Computed values

compound, space group, system, functional, remark, highest Γ-point phonon frequency [cm⁻¹]
orthorhombic Tl3NbO4, "Imm2, orthorhombic", at 6 GPa, DFT-PBEsol, without LO-TO splitting, 846
Ca2MnO3, P-3m1, -, DFT-PBEsol, without LO-TO splitting, 501
NiPSe3, C2/m, -, r²SCAN+rVV10, not the ground state; without LO-TO splitting, 505
trigonal BaLaPd2Ga2, "P-3m1, trigonal", -, DFT-PBEsol, without LO-TO splitting, 175
tetragonal Cu2GaAlSe4, "I-4, tetragonal", "[110], [001] shear strain component = +1.8%", DFT-HSE06, without LO-TO splitting, 355
tetragonal PoAlGaO4, "I-4m2, tetragonal", -, DFT-r2SCAN, without LO-TO splitting, 815
tetragonal NbCo3Al2, "P4/mmm, tetragonal", -, DFT-HSE06, without LO-TO splitting, 396
YInCO, P63mc, -, DFT-r2SCAN, without LO-TO splitting, 578
orthorhombic HfMoGe, "Pnma, orthorhombic", (010) plane strained biaxially by +0.5%, DFT-PBEsol, without LO-TO splitting, 308
rhombohedral In4BSb5, "R3m, rhombohedral", -, DFT-r2SCAN, without LO-TO splitting, 519
trigonal Ti2SnSe6, "P-3m1, trigonal", -, HSE06+D3(BJ), without LO-TO splitting, 325
chalcopyrite silver thioaluminate, "I-42d, tetragonal", (110) plane strained biaxially by +2.4%, DFT-PBEsol, without LO-TO splitting, 420